According to a mean-field microkinetic model on RPBE//rev-vdW-DF2 (worse than guessing on published processes), thermal ALD of W on W(110) from WCl5, then B2H6 (doses: 10 Pa for 2 s then 100 Pa for 10 s, with 5 s purges) (remark: this model missed its lab check; no growth of W; that may be false, as this functional puts deposition too far uphill) has a net GPC (W, 100 °C) of 0.00 atoms/nm² and a net GPC (W, 200 °C) of 0.00 atoms/nm².